DFT results

Calculations on Be substituting for In in AgInSe2 (R-3m) (1 in 7) with HSE06 yield a calculated largest spacing between adjacent energy levels near the Fermi level of 0.665 eV and a calculated E_gap (HOMO-LUMO) of 0.000 eV. In experiments on undoped AgInSe2 (chalcopyrite, I-42d), the band gap is 1.24 eV. With HSE06, we obtain for neutral v_Br in Ca₂MnBr₆ (P3̄1m, No. 162) (supercell of 27 atoms) a calculated largest spacing between adjacent energy levels near the Fermi level of 2.604 eV, a calculated E_gap (HOMO-LUMO) of 1.400 eV, a total magnetic moment per cell of 14 μB and a largest local spin magnetic moment μ_spin of 4.578 μB. With HSE06, we obtain for Ca₄N₂ClI (R3̄m, No. 166) a calculated largest spacing between adjacent energy levels near the Fermi level of 3.380 eV and a calculated E_gap (HOMO-LUMO) of 3.380 eV. Calculations on Sb_B in wurtzite BP (P6₃mc, No. 186) (1/36 substitution) with HSE06 yield a calculated largest spacing between adjacent energy levels near the Fermi level of 1.222 eV and a calculated E_gap (HOMO-LUMO) of 0.000 eV. As measured, undoped BP (zinc blende, F-43m) has a band gap of 2.0 eV. With WC, we obtain for PNO (Cc) a calculated largest spacing between adjacent energy levels near the Fermi level of 4.920 eV and a calculated E_gap (HOMO-LUMO) of 4.920 eV. With SCAN+rVV10, we obtain for Bi_Ge in Sr₃GeO (Imma, No. 74) (1/8 substitution) a calculated largest spacing between adjacent energy levels near the Fermi level of 0.348 eV and a calculated E_gap (HOMO-LUMO) of 0.000 eV. With HSE06, we obtain for S_O (site 1 of 3) in brownmillerite-type Sr₂In₂O₅ (1/20 substitution) a calculated largest spacing between adjacent energy levels near the Fermi level of 2.344 eV and a calculated E_gap (HOMO-LUMO) of 2.344 eV. Calculations on Si_O (6-fold site) in A-type La₂O₃ (x_Si = 5.56%) with optB88-vdW yield a calculated largest spacing between adjacent energy levels near the Fermi level of 1.031 eV and a calculated E_gap (HOMO-LUMO) of 0.000 eV. Experiment gives undoped La2O3 (hexagonal, P-3m1) a band gap of 5.8 eV.